r2SCAN+rVV10 with independent particles and HSE06's gap, where absorption reaches 1 per μm run on Cu4TiSe4 [I-42m] (remark: by direct transitions alone, 0.38 eV above the indirect gap) finished: optical absorption edge taken at α = 1 μm⁻¹ = 2.47 eV
r2SCAN with independent particles and HSE06's gap, where absorption reaches 1 per μm run on CaHf(BO3)2 [R-3, No. 148], gap: HSE06, wavelength: 589, thickness: 500 finished: optical absorption edge taken at α = 1 μm⁻¹ = 7.03 eV
r2SCAN+U with independent particles and r2SCAN+U's gap, where absorption reaches 1 per μm run on Na5GdMo4O16 [I4_1/a, No. 88] finished: optical absorption edge taken at α = 1 μm⁻¹ = 4.46 eV
r2SCAN with independent particles and HSE06's gap, where absorption reaches 1 per μm run on Mg3In2Se6 [R3] (remark: 0.37 eV above the gap) finished: optical absorption edge taken at α = 1 μm⁻¹ = 2.37 eV